Simulation summary

Compound & Space group & System & Method & Remark & B–As nearest-neighbour bond length for charge +3 [Å] & B–As nearest-neighbour bond length for charge +1 [Å] \\
\hline
alpha-As2Te3 & C2/m & interstitial B & DD-RSH-CAM & this charge state isn't settled & 2.05 & 2.05 \\
ordered In$_{0.75}$Al$_{0.25}$As & No. 215 & point defect B$_{\mathrm{i}}$, alloy with ordered site occupancies & DD-RSH-CAM & - & 2.07 & 1.85 \\